First-principles data

YAlSiTe (P3m1) | r²SCAN | net magnetization: 0.00 μB/atom
BaMgPb (P4/nmm) | r²SCAN | net magnetization: 0.00 μB/atom
Sc2Ti2NbC2N3 (R-3m) | GGA-PBEsol | net magnetization: 0.00 μB/atom
RbLiZnS2 (I-4m2) | r²SCAN | net magnetization: 0.00 μB/atom
AgGaTe2 (P-4m2) | HSE | net magnetization: 0.00 μB/atom
Zn3WO6 (R3) | r2SCAN+U | net magnetization: 0.00 μB/atom
ErOI (P4/nmm) | optB86b-vdW (remark: 4f moments left out) | net magnetization: 0.00 μB/atom
WPO4N (Pmc2_1) | r²SCAN | net magnetization: 0.00 μB/atom
Cs2Nb3ReO12 (R3) | r²SCAN | net magnetization: 0.00 μB/atom
LaPdSb (P6_3mc) | r2SCAN+rVV10 | net magnetization: 0.00 μB/atom
SnI3Cl3 (P-1) | r2SCAN+rVV10 | net magnetization: 0.00 μB/atom
Sc2Ir (Pnma) | r²SCAN | net magnetization: 0.00 μB/atom
ordered Rb0.5Na0.5TaO3 (Pmm2) | r²SCAN | net magnetization: 0.00 μB/atom
Tl2Ga2Te3 (R-3m) | GGA-PBEsol | net magnetization: 0.00 μB/atom
RbCd(NO2)3 (C2) | r²SCAN | net magnetization: 0.00 μB/atom
Hf3N2S (P-6m2) | r²SCAN | net magnetization: 0.00 μB/atom
LiTbTe2 (I4_1/amd) | r2SCAN+rVV10 (remark: 4f moments left out) | net magnetization: 0.00 μB/atom
SnS (P63mc) | r2SCAN+rVV10 | net magnetization: 0.00 μB/atom
PbBi2S4 (R-3m) | GGA-PBEsol | net magnetization: 0.00 μB/atom
Ti2ZnB2 (P4/mbm) | r²SCAN | net magnetization: 0.00 μB/atom
Ra2CuAsF2 (P6_3/mmc) | GGA-PBEsol | net magnetization: 0.00 μB/atom
Ni5Be2H2 (I4/mmm) | r²SCAN | net magnetization: 0.00 μB/atom
α-Hg2MoO4 (C2/c) | r2SCAN+D4 | net magnetization: 0.00 μB/atom
BaP8 (C2/m) | r²SCAN | net magnetization: 0.00 μB/atom